Calculated properties

[r2SCAN] SnGaPt6 in Fm-3m, no. 225, at 3 GPa: length of lattice vector a = 7.912 Å, crystallographic density Dx = 18.23 g/cm3, average distance from each atom to its closest neighbor = 2.797 Å, shortest Pt nearest-neighbour distance = 2.797 Å, maximum distance from Pt to its first-shell neighbors = 2.797 Å, relative change in volume ΔV/V0 = -1.244 %